Calculated properties

Formula  Space group  System  Functional  Remark  Result
InAlO3  R3c  under biaxial strain of -2% in the (10-10) plane  r²SCAN  -  volume 10 Å³ per atom
TiAlO3  Pnma  (001) plane strained biaxially by +4.5%, remaining dimensions unchanged  PET-OMat-S (machine-learned potential)  -  energy relative to the unstrained cell 47.78 meV/atom; mean in-plane stress, positive in tension 16.25 GPa
V5Mo4  P-3m1  cell parameters taken from Nb5Mo4  r2SCAN+SOC  -  density of states within about 0.2 eV of the Fermi level 1.198 states/eV per atom
Y2ZrP3  P-3m1  -  HSE06  -  computed band gap 0.0 eV
NiTiO3  R32  -1.5% biaxial strain in the (0001) plane  r²SCAN  not the ground state  strain normal to the (0001) plane 1.401 %
TaAu5  P4/mmm  -  PET-OMat-S (machine-learned potential)  -  bulk modulus 143 GPa
HfFe2O  Cmmm  120° spiral spin structure  PBEsol  -  mean distance to the nearest neighbour 2.092 Å
TaNbPdSe6  Cm  -  rev-vdW-DF2  -  density of states within about 0.2 eV of the Fermi level 0.169 states/eV per atom
Cu3Pb  Pmmn  -  PET-OMat-S (machine-learned potential)  -  lowest optical phonon at the zone centre (negative if imaginary) 48.03 cm⁻¹
TiSnTe4  Cmc21  -  HSE06  -  computed band gap 0.6 eV
C7Cl9N  Fdd2  -  rVV10  -  formation energy -0.1 eV per atom
Ru2Al3  I4/mmm  uniaxial strain ε = -1.5% along [100]  rSCAN  doubtful: the average over energy may be far from the value at the Fermi level itself, and can even change the other way  density of states within about 0.2 eV of the Fermi level 0.240 states/eV per atom
Cs2CeI6  P-3m1  -  HSE06  -  computed smallest direct gap 1.883 eV; hole mass (harmonic mean over directions) 0.872 m_e
diplatinum silicide  I4/mmm  ε = +2% along [110], all other strain components zero  HSE06  -  density of states within about 0.2 eV of the Fermi level 0.216 states/eV per atom; mean Fermi velocity 12.08 10⁵ m/s; energy relative to the unstrained cell 8.417 meV/atom; uniaxial stress, positive in tension 8.539 GPa
Co2NiSi2  R3m  -  HSE06  -  computed band gap 0.0 eV
GdAgO2  P6_3/mmc  -  HSEsol  -  largest spin moment on one atom 6.844 μB